With LDA, we obtain for cubic AgCo₄Nb (F4̄3m) an atomic volume of 12 Å^3/atom.

Calculations on rhombohedral F₆GaLa (R3̄) with AM05 yield a calculated VBM–CBM gap of 6.8 eV.

With PBEsol, we obtain for tetragonal HfMoNiTi (P4mm) (on the lattice of HfTiMoPd) an in-plane ρ_0 × λ (⊥ c) of 9.009 10⁻¹⁶ Ω m² and a ρλ along the c-axis of 16.64 10⁻¹⁶ Ω m².

With HSE06+D3(BJ), we obtain for trigonal Hf₂S₂Se₄Ti (P3m1) (-4.5% biaxial strain in the (0001) plane, other dimensions held) an electronic DOS in a window of about ±0.2 eV centered on the Fermi energy of 0.091 states/eV per atom.